Calculated properties

Ba-substituted m-phase Hf0.5Zr0.5O2 (P21/c) with a Ba cation fraction of 3.12% and a compensating O-vacancy fraction of 1.56% (clamped to the polar phase's (111) plane at 0% biaxial strain, in its own lowest orientation, one quasi-random Zr16Hf15BaO63 cell) was studied in r²SCAN+rVV10 (remark: the monoclinic phase is strongly distorted), where its Bader charge of Zr (average) equals 2.69 e. Within r2SCAN, a substitutional Al impurity at the Zn site neighboring a substitutional Ag impurity at the Zn site in wurtzite ZnO (charge 0) (remark: such values missed their lab check) is found to have an O 1s E_B(defective) − E_B(pristine) in the initial-state picture for an atom 1.2 Å from the defect centre of -0.20 eV, an O 1s E_B(defective) − E_B(pristine) in the initial-state picture for an atom 2.4 Å from the defect centre of 0.43 eV, an O 1s E_B(defective) − E_B(pristine) in the initial-state picture for an atom 2.5 Å from the defect centre of 0.42 eV, an initial-state O 1s BE shift vs. pristine bulk (one atom at 2.8 Å from the defect center, lower-valued of 2 distinct environments there) of -0.58 eV, an initial-state O 1s core-level binding energy shift relative to the pristine crystal for an atom 2.8 Å from the defect center (higher value of 2 inequivalent site types at that distance) of -0.49 eV and an O 1s E_B(defective) − E_B(pristine) in the initial-state picture for an atom 3.3 Å from the defect centre of 0.37 eV. the Co-decorated Σ9 [1-10] (221) symmetrical tilt GB in CsCl-type RuAl (Co on Ru sites) (1.25 solute atoms per nm²) was studied in PBEsol + Landauer transport (remark: the same calculation in r2SCAN missed its lab check on pure metals' clean boundaries; what a magnetic solute adds depends strongly on the functional; may not be converged), where its specific resistance of the spin-up channel equals 1.99 fΩ m² and its specific resistance for spin-down electrons equals 1.74 fΩ m². Within LC-ωPBE, a regular Si-O bond near the interface of HfO2/nitrided SiO2 on Si(001) (1.4 Å into the amorphous SiO2 from interface 2, the first interface of SiO2 with HfO2, total charge 0, reaction: among the atoms of Si-O + a free H atom, a step that breaks Hf-O and Hf-O and forms Hf-O, Hf-O, Hf-O and O-H) (remark: one path at one site in one model; may include a change elsewhere in the stack; not checked against measurements) is found to have an initial-state energy vs. neutral site plus a gas-phase H atom of 0.02 eV. one Cr atom on free-standing monolayer 1H-MoS2 with two S vacancies, one in each face and as close as they can be, at 6% biaxial tension (where it lands) was studied in r²SCAN+rVV10, where its net atomic charge of Cr from Bader analysis equals 0.49 e, its Hirshfeld spin moment of Cr equals 3.60 μ_B, its total spin moment M_tot equals 2 μ_B and its minimum Cr–Mo distance equals 2.61 Å. Within r²SCAN+rVV10//rev-vdW-DF2, the reaction Si2H6* → 2 SiH3* on Co/Si-terminated CoSi(100) precovered with 3.4 CO per nm² (1.17 nm² cell) (remark: not checked against measurements; it may split as it lands; the slab's lower magnetic state isn't used) is found to have a ΔE of reaction with adsorbates at infinite separation of -0.63 eV. the reaction Cu(hfac)(cod)* → Cu(cod)* + hfac* on Al-terminated θ-CuAl2(001) precovered with 21.9 Cu per nm² (1.83 nm² cell, cod: 1,5-cyclooctadiene, hfac: hexafluoroacetylacetonate) was studied in optB88-vdW//rev-vdW-DF2 (remark: the same calculation in rev-vdW-DF2 missed its lab check on clean surfaces' barriers; the saddle has no imaginary mode on a rigid slab; the surface itself rearranges; counts from the reactant's rearranged layer; the layer is metastable; an earlier saddle may be higher), where its energy of the activated complex relative to the reactant in the gas phase equals -2.19 eV. An O atom (bonded to 2 Al at 1.72 to 1.74 Å and 1 La at 2.36 Å; bonded to the added La; 2.8 Å into the amorphous Al2O3 from the electrode's outer plane) at La on Ta's site (0.8 Å outside the electrode's outer plane) in a stack of amorphous Al2O3 between TaN(001) electrodes with 4.8 more O per nm² was studied in PBEsol ΔSCF on r²SCAN geometries (remark: atoms' shifts narrowly missed their lab check; one small model of the interface; the stack has a lower, rebuilt form; includes a wider rearrangement of the stack; atoms move off their sites; the oxide's binding energies are probably too high), where its O 1s core-electron binding energy (CEBE) from the Fermi level, with one-line calibration to experiment equals 531.36 eV. An O atom (neighbours Ga at 1.78 Å (which has 4 O), Ga at 1.80 Å (4 O); 3.77 Å from the defect) at an O vacancy (charge 0; the missing O was bonded to 1 In and 2 Ga; nearest metals Ga at 1.4 Å, Ga at 1.5 Å, In at 3.3 Å, In at 3.4 Å and Ga at 3.5 Å) in amorphous In-Ga-Zn oxide (In:Ga:Zn = 1:2:1) (1 eV broadening, energy scale calibrated to ZnO's measured peak) was studied in r²SCAN with a full core hole (remark: not checked against measurements; a learned potential made the glass; includes a lasting rearrangement of the glass), where its oxygen K-edge photoabsorption cross section at peak 1 of 4 equals 0.98 Mb, its O K-edge absorption cross section at the 2nd of 4 peaks equals 0.83 Mb, its photoabsorption cross-section σ at the 3rd of 4 O K-edge peaks equals 0.43 Mb and its O K-edge NEXAFS peak height (absolute cross section, 4th of 4 peaks) equals 0.44 Mb. Within optB88-vdW//rev-vdW-DF2, SiH2SiH2 adsorbate on delta-Ni2Si(100) indexed with b < a < c, Ni termination, precovered with PF3 at 2.9 nm⁻² (1.05 nm² cell) (remark: the same calculation in rev-vdW-DF2 missed its lab check on clean surfaces; the layer rearranges into a higher form than its reference, and a lower one may exist) is found to have a formation energy ΔE_f with respect to gaseous SiH4 and H2 of -2.08 eV and a change in adsorption energy relative to the clean surface (positive = weaker binding) of 0.17 eV. Within HSE06 on r²SCAN+rVV10 geometries, antipolar orthorhombic (Pbca) HfO2 doped with 12.5 cat.% Sc, charge-compensated by oxygen vacancies on 3.12% of the O sites (clamped to the polar phase's (001) plane at -2% biaxial strain, in its own lowest orientation, one quasi-random Hf28Sc4O62 cell) (remark: not checked against measurements) is found to have a film energy relative to the polar orthorhombic phase (Pca2_1) film of -46.7 meV per formula unit. Within HSE06, a substitutional Na impurity at the Ga site in zinc-blende GaAs (charge -1, spin 1/2, about C3v symmetry, nucleus: Ga with 4 As at 2.41 to 2.47 Å, 6.71 Å from the atom with the most spin, mean of 3 alike) (remark: the isotropic part lacks core polarization) is found to have a ⁶⁹Ga principal hyperfine coupling constant (smallest in magnitude) of 0.46 MHz, a middle principal value of A(⁶⁹Ga) by magnitude of 0.50 MHz and a principal value of A(⁶⁹Ga) with the greatest magnitude of 4.83 MHz. A C atom (bonded to H, 2 C and Ru; one of 4 alike) of intact adsorbed (2,4-dimethylpentadienyl)(ethylcyclopentadienyl)ruthenium on bare Mo(110) (coverage 0.89 per nm²) was studied in RPBE ΔSCF on r²SCAN+rVV10 geometries (remark: not checked against measurements; partly dissociated, with a bond stretched by over 18%; a charge-transfer final state, so the main line may lie higher), where its core-level C 1s binding-energy shift (relative to C bonded to H, 2 C and Ru in gaseous Ru(EtCp)(dmpd), a mean over 4 such atoms, after adding the adsorbate-free surface's work function) equals -0.72 eV. Within r²SCAN molecular dynamics, the recoil ejection of F from the surface of initially bare amorphous InGaZnO4, then modified (added HF: 3.4 per nm²) (kick along the outward normal to the F atom, which has 1 F-In bond to the surface and lies 0.90 Å below the highest atom, 1.16 nm² cell at 0 K, one trajectory after a recoil of 6.529 eV) (remark: the fragment may still share charge with the slab where its flight was stopped; a learned potential made the glass) is found to have a normal kinetic energy of the F atom at 62.66 fs of 1.60 eV and a normal kinetic energy of the F atom at 76.16 fs of 1.42 eV. adsorbed SiH2I on the mixed Ni/Si-terminated (111) surface of NiSi with an ethylcyclopentadienyl (EtCp) precoverage of 1.9 per nm² (1.54 nm² cell) was studied in RPBE//rev-vdW-DF2 (remark: the same calculation in rev-vdW-DF2 missed its lab check on clean surfaces), where its E_f [SiH4(g)/HI(g)/H2(g) reference] equals -1.12 eV. Within r²SCAN+rVV10//rev-vdW-DF2, RhH(CO)4 on CO-precovered Rh(111) (7.9 CO/nm²) (1.01 nm² cell) (remark: the same calculation in rev-vdW-DF2 missed its lab check on clean surfaces; a bond is so stretched that an adsorbate may be little more than its pieces; a ligand is bound by another atom than usual; a pose with a barely broken bond is lower; an adsorbed state may be short-lived; it may split as it lands; the slab's lower magnetic state isn't used) is found to have a change in adsorption energy relative to the clean surface (positive = weaker binding) of 1.09 eV. B at a vacancy trap on the Mo sublattice of Mo3Si (space group No. 223) (B next to 2 Si and 6 Mo) was studied in r2SCAN (remark: not checked against measurements), where its vacancy trapping energy of interstitial boron neglecting zero-point energy (positive when trapping is favorable) equals 3.33 eV and its interstitial B–vacancy binding energy including zero-point energy (positive = attractive) equals 3.37 eV. Within HSE06, Zr on Al's site next to Zr on Al's site in wurtzite AlN (space group P63mc) (charge -1, spin 1/2, about Cs symmetry, nucleus: Al with 4 N at 1.83 to 1.90 Å, 3.25 Å from the atom with the most spin, mean of 2 alike) is found to have a ²⁷Al quadrupolar coupling constant of -3.35 MHz, an EFG asymmetry parameter η of 0.72, a site spin magnetisation (Voronoi-cell integration) of 0.005 electrons, a s contribution to the site's PAW-sphere spin magnetisation of 0.002 electrons, a p contribution to the site's PAW-sphere spin magnetisation of 0.002 electrons and a d-projected spin magnetization within the atom's PAW sphere of 0.001 electrons. Within r²SCAN ΔSCF, B on Be's site next to F on O's site in wurtzite BeO (space group P63mc) (charge -2, atom: Be with 2 O at 1.65 to 1.67 Å, 1 F at 1.73 Å and 1 B at 1.90 Å, 1.7 Å from the defect) (remark: such values missed their lab check, which had only other elements) is found to have a Be 1s core-level binding energy shift from the defect-free crystal of -2.03 eV. Within r²SCAN+rVV10//rev-vdW-DF2, Al(CH3)2Cl* → Al(CH3)2* + Cl* on Al3Sc(111) (Al/Sc-terminated) with 2.5 nm⁻² of preadsorbed N,N'-dimethylacetamidinate (2.03 nm² cell, Me-amd: N,N'-dimethylacetamidinate) (remark: the same calculation in rev-vdW-DF2 missed its lab check on clean surfaces' barriers) is found to have an energy barrier for the surface reaction from the adsorbed initial state of 0.27 eV and an energy of the activated complex relative to the reactant in the gas phase of -1.06 eV. interstitial oxygen near the interface between amorphous Al2O3 and bixbyite In2O3(001) (0.0 Å into the amorphous Al2O3 from interface 2, bonded to 1 Al + 1 In + 1 O at charge +2, bonded to 4 In at charge -2) was studied in HSE06 (remark: one site in one model; the defect moves or rebonds away from this site; its depth differs with its charge), where its integrated spin density in charge state -1 equals 1 μ_B, its distance from the O atom to its nearest bonded neighbor, In, in the -1 charge state equals 2.154 Å, its Q(O) from IAO analysis, charge state -1 equals -0.82 e and its max. Hirshfeld spin per atom (O, q = -1) equals 0.57 μ_B. A substitutional Fe impurity at the La site in hexagonal La2O3 (charge +3, spin 2, about C1 symmetry, nucleus: O with 1 Fe at 1.73 Å and 3 La at 2.65 to 2.79 Å, 1.73 Å from the atom with the most spin) was studied in HSE06 (remark: this charge is never the stable one; a lower, rearranged state exists), where its isotropic hyperfine parameter a for ¹⁷O equals -10.4 MHz, its ¹⁷O anisotropic HFCC A_aniso (A∥ = A_iso + 2A_aniso) equals -5.17 MHz, its site spin magnetisation (Voronoi-cell integration) equals 0.161 electrons, its s contribution to the site's PAW-sphere spin magnetisation equals 0.005 electrons and its p contribution to the site's PAW-sphere spin magnetisation equals 0.121 electrons. Ni on Hf's site in monoclinic HfO2 (space group P21/c) (charge -2, 2 unpaired electrons, no free-carrier scattering, 1e20 defects/cm³, averaged over directions) was studied in PBEsol (partly with r²SCAN force constants) + T-matrix and Boltzmann transport (remark: the same calculation in r2SCAN missed its lab check on dopants that give free carriers; leaves out scattering by the defect's spin or reorientation; the host's anharmonic force constants fit less well than usual), where its κ_L (300 K, defect mass perturbation only) equals 12.5 W/m·K. An O atom (bonded to 4 In at 2.08 to 2.24 Å) in am-In2O3 (defect-free, quenched sample 7) was studied in r²SCAN with semicore states (remark: such values missed their lab check; a learned potential made the glass), where its C_Q(¹⁷O) equals 2.56 MHz. A substitutional Sc dopant in C (space group No. 227) (charge 0, spin 1/2, about Cs symmetry, nucleus: C with 4 C at 1.51 to 1.55 Å, 2.2 Å from the atom with the most spin, mean of 2 alike) was studied in PBEsol on HSE06 geometries, where its isotropic ¹³C hyperfine coupling constant equals 9.82 MHz, its anisotropic ¹³C HFC A_aniso (A∥ = A_iso + 2A_aniso) equals 2.06 MHz and its site spin magnetisation (Voronoi-cell integration) equals 0.015 electrons. Within LAK on r²SCAN geometries, an In atom (bonded to 6 O at 2.07 to 2.51 Å) in amorphous In-Zn oxide (In:Zn = 5:1) (defect-free, quenched sample 6) (remark: such values missed their lab check, which had only other elements; a learned potential made the glass) is found to have a C_Q(¹¹⁵In) of -231 MHz. Within PBEsol at r²SCAN's lattice, Si on Al's site next to Si on Al's site in alpha-Al2O3 (space group R-3c) (charge -2, C3 symmetry) is found to have an average distance between the defect Si atom and 3 neighboring O atoms of 1.645 Å. Within optB88-vdW//rev-vdW-DF2, the reaction Al(iPr-amd)I* → AlI* + iPr-amd* on Al-terminated NiAl(100) (iPr-amd: N,N'-diisopropylacetamidinate) (remark: this method puts whole depositions too far uphill) is found to have a ΔE of reaction with adsorbates at infinite separation of -0.36 eV. Within r2SCAN, a freestanding 1.12-nm-thick (10-10)-oriented thin film of MoP (space group No. 187) (8 atomic layers, unlike faces with the top one P-terminated, with 9.7 O atoms/nm² adsorbed in an ordered layer on the top face, 300 K, current along [1-210]) (remark: not checked against measurements) is found to have a ballistic conductance per unit width of 7.00 G₀/nm, a Sharvin conductance per unit cross section G_Sh/A of 0.484 ×10¹⁵ S/m², a bulk-normalized ballistic conductance per area of 0.807, a σ/σ_bulk (same constant τ) of 0.590 and a ballistic conductance normalized to the clean-film value in the same crystallographic direction of 0.874. Within RPBE//rev-vdW-DF2, the reaction N2H4* → NH2NH* + H* on Ru(0001) precovered with 1.3 cod per nm² (1.59 nm² cell, cod: 1,5-cyclooctadiene) (remark: any barrier to entering the layer is left out) is found to have an energy of the activated complex relative to the reactant in the gas phase of 0.47 eV. Within HSE06 on r²SCAN geometries, the F-43m phase of BAs with Ge-for-As substitution at 3.12% of the As positions (doping level 1.1×10²¹ cm⁻³) (periodic array of neutral dopants, at the undoped r2SCAN lattice, no spin-orbit coupling) (remark: not checked against measurements) is found to have a change in VBM energy due to doping, with the host atom cores as reference of 0.176 eV, a remaining spectral weight at the top of the valence band of 97 %, a Ge contribution to the valence band maximum of 4.0 %, a doping-induced conduction band edge shift (aligned at the host cores) of 0.075 eV, a conduction-band-edge spectral weight after doping of 99 % and a percentage contribution of germanium to the conduction band minimum (CBM) of 1.1 %. Within HSE06, a substitutional P impurity at the Al site in Al8SbAs7 (space group No. 216) (an ordered alloy, on the 16e site with 3 As + 1 Sb neighbours at a mean 2.49 Å) is found to have a r_min(P–As), charge state q = +2 of 2.38 Å, an off-center displacement of P (charge state +2) of 0.02 Å, a r_min(P–As), charge state q = +1 of 2.41 Å, an off-center displacement of P (charge state +1) of 0.03 Å, a r_min(P–As), charge state q = 0 of 2.45 Å and an off-center displacement of P (charge state 0) of 0.09 Å.